GGA-PBEsol run on CaRh3Ga2 (P6/mmm), neutral Rh vacancy, 36-atom cell, from the pure elements finished: defect formation enthalpy ΔH_f = 1.3 eV
MS-B86bl run on trigonal CHf₃N₅Zr₃ (P3m1), V_{N}⁰ (site 5 of 5), 36-atom simulation cell, with respect to the elemental phases (remark: doubtful: it includes the strain energy of another functional's geometry) finished: defect formation enthalpy ΔH_f = 2.8 eV
r²SCAN run on trigonal ordered Mg₀.₅Cd₀.₅S (P3m1), V_{Mg}⁰ (site 1 of 3), 48-atom simulation cell, with respect to the elemental phases finished: defect formation enthalpy ΔH_f = 6.3 eV
PET-OMAD-S (machine-learned potential) run on MgRh3Zn2O8 (R-3m), neutral Rh vacancy, 28-atom cell, from the pure elements finished: defect formation enthalpy ΔH_f = 3.0 eV
GGA-PBEsol run on In4Ga2P5As (Pm), neutral In vacancy (site 1 of 4), 24-atom cell, from the pure elements finished: defect formation enthalpy ΔH_f = 3.5 eV
r2SCAN+SOC run on tetragonal Ta-Cu-Al compound TaCuAl₆ (P4/mmm), V_{Cu}⁰, 32-atom simulation cell, with respect to the elemental phases finished: defect formation enthalpy ΔH_f = 1.1 eV
optPBE-vdW run on Ni2HfGe2 (I4/mmm), neutral Ge-on-Ni antisite, 25-atom cell, from the pure elements (remark: doubtful: it includes the strain energy of another functional's geometry) finished: defect formation enthalpy ΔH_f = 2.6 eV
MACE-MPA-0+D3(BJ) (machine-learned potential) run on triclinic zinc nitride ZnN₆ (P1), Clᵢ⁰, Zn-rich case, periodic cell with 28 atoms finished: defect formation enthalpy ΔH_f = -0.6 eV
r2SCAN+SOC run on tetragonal GeLa₅Se₄ (I4/m), V_{La}⁰ (next to 1 Ge and 5 Se), 30-atom simulation cell, with respect to the elemental phases (remark: doubtful: it includes the strain energy of another functional's geometry) finished: defect formation enthalpy ΔH_f = 2.8 eV
PET-OMAD-S (machine-learned potential) run on cubic Sr-Pd-Ag compound SrPdAg₄ (F-43m), Ag_{Pd}⁰, 24-atom simulation cell, with respect to the elemental phases finished: defect formation enthalpy ΔH_f = 0.0 eV
HSE run on cubic Ta-Pd compound Ta₃Pd (Pm-3n), Cᵢ⁰, Pd-rich case, periodic cell with 32 atoms (remark: doubtful: it includes the strain energy of another functional's geometry) finished: defect formation enthalpy ΔH_f = 1.4 eV
r2SCAN+SOC run on orthorhombic tantalum vanadium germanide Ta₉VGe₆ (Amm2), Vac_{Ta}⁰ (next to 6 Ge, 7 Ta and 1 V), 32-atom simulation cell, with respect to the elemental phases (remark: doubtful: it includes the strain energy of another functional's geometry) finished: defect formation enthalpy ΔH_f = 0.9 eV